| Formula | Space group | Case | Method | Remark | Result |
|---|---|---|---|---|---|
| B$_{4}$NP$_{2}$As | P3m1 | at 7.5 gigapascals | r2SCAN0 | doubtful | computed band gap 1.43 eV |
| Re$_{3}$Si | Fm$\bar{3}$m | with the lattice vectors of Ti$_{3}$Si | HSEsol | - | bulk modulus 233 GPa |